| formula | symmetry | case | functional | remark | surface energy σ [J m⁻²] |
|---|---|---|---|---|---|
| (213) Ca$_2$CuF$_8$La surface | I4/mmm, #139 | - | r2SCAN | - | 0.49 |
| (100) SSeSi surface | P2$_1$/c, #14 | - | r2SCAN | - | 0.02 |
| (211) AlCoGa$_4$ surface | I4/mcm, #140 | NM calculation | r2SCAN | - | 1.06 |
| ($\bar{1}$12) La$_2$MgO$_{12}$Sn$_3$Sr$_2$ surface | P1, #1 | - | r2SCAN | - | 1.35 |
| (10$\bar{1}$) Ag$_2$AlInS$_2$Se$_2$ surface | C2, #5 | - | r2SCAN | perhaps lowered by a distortion | 0.59 |
| (121) AlInS$_4$Zn surface | I$\bar{4}$, #82 | - | r2SCAN | may be polar | 0.65 |
| Zr3TaCo8 | R3m | (02-21) surface | r2SCAN | - | 2.45 |
| (111) AlHf$_2$Si surface | Amm2, #38 | - | r2SCAN | - | 1.82 |
| Fe6Ga5 | C2/m | (11-2) surface | r2SCAN | - | 1.68 |
| (100) As$_3$Ga$_4$P surface | P$\bar{4}$3m, #215 | - | r2SCAN | - | 1.09 |
| (11$\bar{2}$0) Rb$_3$SSe$_2$ surface | P$\bar{6}$2m, #189 | - | r2SCAN | may be polar | 0.32 |
| BaY2NiO5 | Immm | (010) surface | r2SCAN | - | 1.05 |
| (10$\bar{1}$2) B$_3$Ru$_2$ surface | P6$_3$/mmc, #194 | - | r2SCAN | - | 2.90 |
| (10$\bar{1}$7) CTh$_2$ surface | R$\bar{3}$m, #166 | - | r2SCAN | - | 1.03 |
| (113) CoGe$_8$Sc$_4$ surface | Pmm2, #25 | NM calculation | r2SCAN | - | 1.00 |
| (100) CdTe$_5$Zn$_4$ surface | I$\bar{4}$, #82 | - | r²SCAN+rVV10 | - | 0.52 |
| (11$\bar{2}$0) Fe$_8$Mn surface | R$\bar{3}$, #148 | - | r2SCAN | - | 2.38 |
| (20$\bar{1}$) Cs$_2$Se$_4$Ti surface | C2/m, #12 | - | r²SCAN+rVV10 | - | 0.24 |
| (100) Br$_6$Cs$_2$NaSb surface | Fm$\bar{3}$m, #225 | - | r²SCAN+rVV10 | - | 0.23 |
| CuAu-ordered InGaP2 | P-4m2 | (210) surface | r²SCAN+rVV10 | - | 1.06 |
| (11$\bar{1}$) Ag$_2$B$_2$S$_3$Te surface | C2, #5 | - | r2SCAN | - | 0.21 |
| (100) tantalum oxyphosphate surface | Pnma, #62 | - | r2SCAN | - | 1.00 |
| (102) Ga$_3$K$_2$ surface | I4/mmm, #139 | - | r2SCAN | perhaps lowered by a distortion | 0.41 |
| (210) trirutile Cr$_2$O$_6$Te surface | - | - | r²SCAN+U | may be polar | 1.62 |
| (21$\bar{3}$0) molybdenum tribromide surface | P6$_3$/mcm, #193 | - | r²SCAN+U+rVV10 | - | 0.13 |
| (101) CO$_5$Sc$_5$ surface | C2/m, #12 | - | r2SCAN | - | 1.22 |
| (101) cesium tetraperoxotantalate surface | I$\bar{4}$2m, #121 | - | r2SCAN | - | 0.28 |
| Hg2SiF5 | Cm | (13-1) surface | r²SCAN+rVV10 | - | 0.29 |
| (101) ytterbium(II) bromide surface | Pnnm, #58 | - | r2SCAN | may be polar | 1.16 |
| (103) Al$_2$AsSb surface | I$\bar{4}$2d, #122 | - | r2SCAN | - | 0.88 |
| (11$\bar{2}$) LiNb$_2$O$_5$ surface | Cc, #9 | - | r2SCAN | - | 0.85 |
| SrAu3Ga4 | P4/mmm | (211) surface | r2SCAN | - | 0.85 |